substitutional C at the Si site near the interface between SiO2 and the polar faces of 4H-SiC, 0.9 Å into the amorphous SiO2 from interface 2, the C face, (000-1), of 4H-SiC against SiO2, at a site bonded to 1 C + 3 O
functional: TASK
remark: one site in one model; one charge is only metastable; the same calculation in HSE06 missed its lab check
defect level (0/-1) above EV of 4H-SiC: 4.62 eV
defect level (0/-2) above EV of 4H-SiC: 4.06 eV
defect level (-1/-2) above EV of 4H-SiC: 3.50 eV